Computed values

Crystal, Symmetry, Case, Functional, Remark, Result
ScYCTe, P63mc, -, GAM, doubtful: it includes the strain energy of another functional's geometry, formation enthalpy -0.27 eV atom⁻¹
D019 Ir3W, -, "Al substituting for W, site fraction 1/6", MS1, doubtful: it includes the strain energy of another functional's geometry, energy of substitution -0.98 eV
Sc-Zr-Au compound ScZr2Au6, C2/m, "(010)-oriented surface, 7.7 Å thin film", PBEsol, -, workfunction 4.47 eV
Pt2BiTe3, P-3m1, "neutral Te-on-Bi antisite, 36-atom cell", r²SCAN-L, -, N(E) within ~0.4 eV of EF 0.410 states/eV per atom
Hf4Ni4BiSb3, Fmm2, -, HSEsol, doubtful: it includes the strain energy of another functional's geometry, energy relative to the composition-weighted average of HfNiBi and HfNiSb in their Pmma forms -2.573 meV/atom
CrPd2Au6, C2/m, "(001) surface, 12.1 Å film", PBEsol, not the ground state, magnetic moment 0.42 μB per atom
ZnTa4C2P, P-6m2, "Ga substituting for Zn, site fraction 1/4", r2SCAN, -, lattice parameter along the a axis 3.215 angstrom; cell parameter along the c axis 12.43 angstrom; average of the 6 shortest interatomic distances from the doping site 2.824 angstrom; volumetric strain based on volume per atom -0.078 %
Co-Ni compound Co3Ni2, R-3m, "(10-11)-oriented surface, 8.5 Å thin film", r2SCAN, -, workfunction 4.59 eV
MgZn3Pt6Si2 (magnesium zinc platinum silicide), R3m, -, HSE06, -, calculated band gap Eg 0.00 eV
Ge7Si, P21/m, "neutral Si vacancy, 64-atom cell", r2SCAN, -, average outward breathing displacement of the defect's nearest neighbours -0.554 angstrom; largest displacement magnitude among host-lattice atoms 2.153 angstrom
Cs3Rb2CuSb2 (cesium rubidium copper antimonide), R-3m, "neutral missing Sb atom, 32-atom host supercell", Hartree-Fock, -, M_tot per cell 1 μ_B; maximum local spin moment 0.083 μ_B
Sr3ZnN (strontium zinc nitride), Pm-3m, -, PBEsol, -, N(E) within ~0.4 eV of EF 0.759 states/eV per atom
alpha-AuTi, -, "Ge substituting for Au, site fraction 1/16", r2SCAN, -, energy of substitution 0.50 eV
LaPd4Al, Cmmm, "Hf substituting for La, 1 in 6", rev-vdW-DF2, -, N(E) within ~0.4 eV of EF 0.404 states/eV per atom
Mg2CaAsSb, P3m1, "neutral Ca-on-Mg antisite defect (4-fold site), 45-atom cell, chemical potentials of the pure elements", LDA, doubtful: it includes the strain energy of another functional's geometry, E_form -0.44 eV
Ta-Co-In compound TaCo2In, Fm-3m, "(110)-oriented surface, 8.6 Å thin film", mBEEF, -, N(E) within ~0.2 eV of EF 0.674 states/eV per atom; spin polarization near the Fermi level -5.34 %; maximum local spin moment 1.338 μ_B